At the r²SCAN+rVV10 level, an O atom (in C2H6AlO3; bonded to 2 O) of the adsorbed product of the step O-AlMe2* + O3 → O-AlMe(CH2-OOOH)* (earlier: AlMe3 monomer binds at O-H and loses Me as CH4) on low-cristobalite SiO2 (101) facet terminated by single silanols at 4.9/nm² (surface coverage 0.61 nm⁻²) (remark: the product may have lower forms) shows a d_O-O of 1.43 Å and a vertical position with respect to the top non-H surface atom prior to adsorption of 2.1 Å.
At the PBE0-D3(BJ)/SMD//B3LYP-D4 with no outer waters level, the aqueous conversion of [WO3(OH)]⁻ (tetrahedral, singlet) to [WO2(OH)3(H2O)]⁻ (octahedral, singlet) (any H2O consumed or released counted as liquid water) (remark: not checked against measurements) shows a ΔG°(25 °C) of 40.4 kJ mol⁻¹.
According to RPBE//rev-vdW-DF2, the reaction Mo(CH2CHCH2)Cp(CO)2* → Mo(CH2CHCH)Cp(CO)2* + H* on Mo(110) precovered with 1.7 (Cp) per nm² (cell cross-section 1.75 nm^2) (remark: an adsorbed state may be short-lived; no saddle, as the path falls straight to the products) has an E_max(proposed path) − E(adsorbed reactant) of 0.00 eV.
At the r²SCAN with HSE06 band edges level, Zr-site Ni (Ni_Zr) in monoclinic zirconium oxide [P2_1/c] (remark: less sure for a partly filled d or f shell; the host's gap may be too narrow; this method missed its lab check) shows a (−2/−3) defect level above the top of the valence band of 4.89 eV and a (−2/−3) defect level below the bottom of the conduction band of 0.32 eV.
At the PBEsol level, an atomic O adsorbate on the (111)-oriented surface of metallic rhodium [Fm-3m] (surface: unreconstructed (557), step type: A, terrace width: 13.1 Å, step length per O: 8.0 Å, site: hcp hollow at step, coordination: 2 Rh (edge) + 1 Rh (terrace)) (remark: not checked against measurements) shows an energy relative to the most stable terrace site of -0.15 eV.
According to PBEsol, As at an interstitial site (As_i) in hafnium(IV) silicate [I4_1/amd] (minimum-energy geometry along the jump path) (remark: a rival form or path lies close; not checked against measurements) has a lowest diagonal component of the elastic dipole tensor in its principal axes, for charge state -1 and a Fermi level at the valence band edge (positive if it swells the crystal) of 8.8 eV, an intermediate principal value of the force dipole tensor (elastic dipole, positive for dilation of the crystal) in the -1 charge state, EF at the valence band top of 23.3 eV and a maximum eigenvalue of the elastic dipole tensor Pij for q = -1 and EF = E_VBM (positive = expansive) of 38.7 eV.
At the r²SCAN+rVV10 level, diffusion of the Si self-interstitial along the coincidence interface of B20 CoSi(001) with two sheets of graphene (4:15 coincidence cell, 15° rotation, graphene strained 0.8% and -3%) (remark: the same calculation in r2SCAN missed its lab check; an idealized interface; the defect's lowest form includes an antisite, and might come apart; the host has moments that may be an artifact; not relaxed in its magnetic state; the interface was relaxed in a higher electronic state) shows a migration barrier Em, [100] direction of 1.31 eV, a migration barrier Em, [010] direction of 0.66 eV, a minimum migration barrier over directions, relative to the bulk value of -0.15 eV and a migration barrier in the easiest direction minus the bulk's, plus the segregation energy of -5.09 eV.
At the LDA on r²SCAN+rVV10 geometries level, a slab model of the orthorhombic Pca21 HfO2 (001) surface (free-standing, 6 cation layers) (polar direction [001], HF taken up on top and bottom (2 each per 26 Å² cell), faces identified by the polarization of the freshly cut slab) (remark: not checked against measurements; the film left that phase as it relaxed, and what it became depends on the search; rough, as the bare film leaves this phase) shows a total-energy change on adsorption per HF added to the pristine slab (negative if stabilizing) of -2.528 eV.